SnGe11 [Cm], Bi incorporated on the Sn sublattice, on 1 of 4 sublattice sites
functional: HSE
DOS near EF (about ±0.4 eV): 0.133 states/eV per atom

Al8Sc3La [P3m1]
functional: r²SCAN
DOS near EF (about ±0.4 eV): 0.538 states/eV per atom

Cr5S8 [C2/m], neutral Cr vacancy (site 3 of 3), 26-atom cell
functional: r²SCAN
remark: not the ground state; doubtful: the cells may be in different spin or electronic states, so their differences needn't come from the stated change
DOS near EF (about ±0.4 eV): 0.346 states/eV per atom
spin polarization around the Fermi energy: 92.55 %

Os2GdSi2 [I4/mmm], Co incorporated on the Os sublattice, on 1 of 10 sublattice sites
functional: r²SCAN
DOS near EF (about ±0.4 eV): 0.485 states/eV per atom
spin polarization around the Fermi energy: -4.09 %
net magnetic moment of the simulation cell (spin only): 35.76 μB
highest spin magnetic moment among all atomic sites: 7.129 μB

Pt2YMg4 [P4_2/mnm], neutral Pt-site vacancy, 28-atom host supercell
functional: r²SCAN
DOS near EF (about ±0.4 eV): 0.516 states/eV per atom

TaTi [P4/mmm], neutral Ti on the Ta site (8-fold site), 32-atom host supercell
functional: GGA-PBEsol
DOS near EF (about ±0.4 eV): 1.677 states/eV per atom

Pd2Ta [Immm], Cd incorporated on the Ta sublattice, on 1 of 9 sublattice sites
functional: r²SCAN
DOS near EF (about ±0.4 eV): 0.549 states/eV per atom

NiCu4Si2S7 [P1], Cd incorporated on the Cu sublattice (site 2 of 2), on 1 of 8 sublattice sites
functional: EV93
DOS near EF (about ±0.4 eV): 0.335 states/eV per atom
spin polarization around the Fermi energy: -31.62 %
net magnetic moment of the simulation cell (spin only): 2.93 μB
highest spin magnetic moment among all atomic sites: 0.915 μB

AlIr2Mo [P4/mmm], Ru incorporated on the Ir sublattice, on 1 of 16 sublattice sites
functional: r²SCAN
DOS near EF (about ±0.4 eV): 0.318 states/eV per atom

AgPd2Se4 [I4_1/amd], Au incorporated on the Ag sublattice, on 1 of 4 sublattice sites
functional: HSE
DOS near EF (about ±0.4 eV): 0.395 states/eV per atom

LaRu2Ga2 [I4/mmm]
functional: HSE
DOS near EF (about ±0.4 eV): 0.346 states/eV per atom

Zn5PtY2 [P2_1/m], Ga incorporated on the Zn sublattice (9-fold site), on 1 of 20 sublattice sites
functional: HSE
DOS near EF (about ±0.4 eV): 0.408 states/eV per atom

ordered ZrPdAgIn0.5Al0.5 [P-4m2], neutral Al on the Zr site (14-fold site), 32-atom host supercell
functional: GGA-PBEsol
DOS near EF (about ±0.4 eV): 0.457 states/eV per atom

InScMgCa [F-43m], Zr incorporated on the Sc sublattice, on 1 of 8 sublattice sites
functional: GGA-PBEsol
DOS near EF (about ±0.4 eV): 0.702 states/eV per atom

W3RhB3 [Cmcm], neutral W vacancy (15-fold site), 42-atom cell
functional: GGA-PBEsol
DOS near EF (about ±0.4 eV): 0.422 states/eV per atom

Ni3Ti-type Pt3Ti
functional: MS0
DOS near EF (about ±0.4 eV): 0.474 states/eV per atom

CuZrHf4 [P4/mmm], Ta incorporated on the Zr sublattice, on 1 of 4 sublattice sites
functional: SOGGA
DOS near EF (about ±0.4 eV): 1.065 states/eV per atom

VTiNb2O8 [Cmmm]
functional: r²SCAN
DOS near EF (about ±0.4 eV): 0.348 states/eV per atom
spin polarization around the Fermi energy: 63.62 %
highest spin magnetic moment among all atomic sites: 1.834 μB

Ti2TaB6 [P-31m]
functional: r2SCAN+SOC
DOS near EF (about ±0.4 eV): 0.214 states/eV per atom

AgAu5 [P4/mmm], Mg incorporated on the Ag sublattice, on 1 of 4 sublattice sites
functional: r²SCAN
DOS near EF (about ±0.4 eV): 0.278 states/eV per atom

TaS2 [R-3m]
functional: r2SCAN+D3(BJ)
DOS near EF (about ±0.4 eV): 0.435 states/eV per atom
polycrystalline shear modulus in the Voigt-Reuss-Hill approximation: 26.42 GPa
E_Hill: 66.97 GPa
stiffness matrix element C11: 170.9 GPa
stiffness matrix element C12: 43.38 GPa
stiffness matrix element C13: 10.23 GPa

MoP2 [Cmc2_1], Li incorporated on the Mo sublattice, on 1 of 12 sublattice sites
functional: HSE
DOS near EF (about ±0.4 eV): 0.116 states/eV per atom

W2VCN2 [P3m1]
functional: rSCAN
DOS near EF (about ±0.4 eV): 0.330 states/eV per atom

Pd2MoGe3 [Pmc2_1], neutral Mo on the Pd site (5-fold site), 24-atom host supercell
functional: AM05
DOS near EF (about ±0.4 eV): 0.431 states/eV per atom

CuCo3 [P-6m2]
functional: BEEF-vdW
DOS near EF (about ±0.4 eV): 0.930 states/eV per atom
spin polarization around the Fermi energy: -63.99 %
highest spin magnetic moment among all atomic sites: 1.640 μB

ScZr6N8 [Fm-3m], neutral N vacancy (5-fold site), 30-atom cell
functional: r2SCAN+D3(BJ)-ATM
DOS near EF (about ±0.4 eV): 0.188 states/eV per atom

Sr2InSn [P21/m]
functional: HSE12s
DOS near EF (about ±0.4 eV): 0.449 states/eV per atom

gamma-TiAl [P4/mmm], Fe substituting for Al, 1 in 16
functional: HSE
DOS near EF (about ±0.4 eV): 0.571 states/eV per atom

Ni7Ge [Fm-3m], Si incorporated on the Ge sublattice, on 1 of 4 sublattice sites
functional: GGA-PBEsol
DOS near EF (about ±0.4 eV): 1.297 states/eV per atom
spin polarization around the Fermi energy: -34.94 %
highest spin magnetic moment among all atomic sites: 0.511 μB

ZnAu2Mg4 [R-3m]
functional: r2SCAN+SOC
DOS near EF (about ±0.4 eV): 0.273 states/eV per atom

Al2AgSc2 [P4/mbm], neutral interstitial Al, 30-atom host supercell
functional: r²SCAN
DOS near EF (about ±0.4 eV): 0.566 states/eV per atom

Ga6Pt4La [P-6m2], Pd incorporated on the Pt sublattice (8-fold site), on 1 of 12 sublattice sites
functional: r²SCAN
DOS near EF (about ±0.4 eV): 0.347 states/eV per atom